Q: What does r²SCAN+U give for Co4HoBaO7 (space group #36) (remark: has imaginary modes)?
A: The frequency of the most unstable phonon mode is -48 1/cm, the upper limit of the phonon spectrum is 662 1/cm and the maximum longitudinal phonon frequency at the Gamma point is 655 1/cm.